Calculated properties

When a near-interface Si dangling bond with three C back-bonds at Al₂O₃/4H-SiC(0001) (0.8 Å into the 4H-SiC from interface 1, the Si face, (0001), of 4H-SiC against Al2O3, total charge 0, reaction: Si• + HCl → Si-Cl + H) is calculated with RPBE (remark: one path at one site in one model; the path dips below its end; not checked against measurements), the ΔEFS vs. DB⁰ + HCl(g) is 1.34 eV.